First-principles data

compound, space group, case, theory, remark, result, lab value
Ni3Cu5, Cmmm, -, r2SCAN meta-GGA, the magnetic order is undecided, magnetic moment 0.00 μB/atom, -
TiWB3, Cmcm, -, r2SCAN meta-GGA, -, formation energy -0.82 eV/atom, -
Zn2SnS4, I-42m, -, ensemble Monte Carlo (on r2SCAN's valleys corrected by HSE06), -, mean velocity of electrons over their first 50 nm at 20 kV/cm 0.44 10⁷ cm/s; drift velocity of electrons at 20 kV/cm 0.492 10⁷ cm/s, -
LiNbO3-type ZnSnO3, R3c, -, TASK, -, calculated band gap 2.82 eV, band gap 3.4 eV
LiMgAlMo3O12, R-3, (01-12)-oriented surface, r2SCAN meta-GGA, -, surface energy 0.38 J/m2, -
BaAu4Cd4, P42/nmc, -, r2SCAN+rVV10, -, formation energy -0.38 eV/atom, -
AlRhO3, P63/mmc, -, r2SCAN meta-GGA, -, density 5.98 g/cm³; energy above competing phases 39 meV/atom; cohesive energy 5.59 eV/atom, -
MoCu4Si3, P4/mmm, -, r2SCAN meta-GGA, -, magnetic moment 0.00 μB/atom, -
Ni2Ga2Si, P-3m1, -, r2SCAN meta-GGA, -, volume 13.0 Å³/atom, -
Ba5Nb2O9(O2), C2/c, -, "r2SCAN, harmonic", -, "lowest optical phonon at Γ (negative if imaginary) by r2SCAN -17 cm⁻¹; highest phonon at Γ without the LO shift by r2SCAN 856 cm⁻¹; lowest phonon among the waves that double the cell (negative if imaginary) by r2SCAN -11 cm⁻¹; most imaginary phonon (negative, or 0 if there is none) by r2SCAN -17 cm⁻¹; top of the phonon spectrum by r2SCAN 856 cm⁻¹", -
La5Pd5Cu2, C2/m, -, "r2SCAN, for the best-conducting or the mean polarisation", above a zero of ε1 at 2.24 eV that is too damped to count, energy of the lowest plasmon for the best-conducting or the mean polarisation 10.52 eV, -
Ba2SrCoV2F14, C2/c, -, r2SCAN+U, -, shear modulus 26 GPa; Young's modulus 68 GPa, -